Calculated properties

## HfZrO4 in Pc, F on O's site, on the O site with 1 Hf + 2 Zr neighbours at a mean 2.11 Å, net spin 1 μB at charge 0 and 0 μB at charge -1
HISS results
remark: from an extrapolated curve; such barriers missed their lab check, and real ones can be far lower
Marcus barrier for conduction-band electron capture by the 0 charge state: 0.19 eV

## ferroelectric orthorhombic HfO<sub>2</sub>, C dopant on an O site, O site with 4 Hf ligands, mean bond length 2.18 Å, net spin moment 0 μB when the charge is +6 and 1 μB when it is +5, metastable geometry at charge +6
DD-r2SCAN results
remark: it has rearranged away from the named sites; one charge is never the lowest (negative U); an unsure charge correction; other motions may carry the capture; a lower structure may be missing; such barriers missed their lab check, and real ones can be far lower
Marcus barrier for conduction-band electron capture by the +6 charge state: 0.68 eV

## baddeleyite (ZrO<sub>2</sub>), Ni dopant on a Zr site, total magnetization (μB): 1 for q = -1, 2 for q = -2
DD-r2SCAN results
remark: the host also self-traps holes; such barriers missed their lab check, and real ones can be far lower
Marcus hole-capture barrier, q = -2: 0.04 eV

## hexagonal GaN, Ca–vacancy complex (Ca<sub>Ga</sub>–V<sub>Ga</sub>), total magnetization (μB): 2 for q = +2, 1 for q = +1
r²SCAN results
remark: the same atoms are lower as another defect; one charge would lose its carrier to a band; from an extrapolated curve; such barriers missed their lab check, and real ones can be far lower
Marcus hole-capture barrier, q = +1: 0.18 eV

## diamond cubic Si, Sn–Cu complex (Sn<sub>Si</sub>–Cu<sub>i</sub>), total magnetization (μB): 0 for q = +1, 1 for q = 0
r²SCAN results
remark: depends on the cell's size; such barriers missed their lab check, and real ones can be far lower
Marcus barrier for conduction-band electron capture by the +1 charge state: 0.22 eV

## wurtzite AlN in P63mc, Si on Al's site next to a vacancy of N, net spin 0 μB at charge +2 and 1 μB at charge +1
r²SCAN results
remark: the pair isn't bound at some charges; such barriers missed their lab check, and real ones can be far lower
Marcus barrier for conduction-band electron capture by the +2 charge state: 0.64 eV
classical hole capture barrier at charge +1 from the configuration coordinate diagram: 1.03 eV
Marcus hole-capture barrier, q = +1: 0.76 eV

## A-type La<sub>2</sub>O<sub>3</sub>, Sn dopant on a La site, net magnetization 0 μB (q = +1), 1 μB (q = 0), metastable geometry for q = +1
DD-r2SCAN results
remark: one charge is never the lowest (negative U); such barriers missed their lab check, and real ones can be far lower
Marcus barrier for conduction-band electron capture by the +1 charge state: 0.30 eV

## monoclinic Ga<sub>2</sub>O<sub>3</sub>, Be–vacancy complex (Be<sub>Ga</sub>–V<sub>O</sub>), 6 O around the Ga site (mean 2.00 Å) and 3 Ga around the O site (mean 1.87 Å), M = 1 μ_B for charge 0, 0 μ_B for charge -1, charge 0 in its metastable form
r²SCAN results
remark: one charge is never the lowest (negative U); the host also self-traps holes; such barriers missed their lab check, and real ones can be far lower
Marcus hole-capture barrier, q = -1: 0.02 eV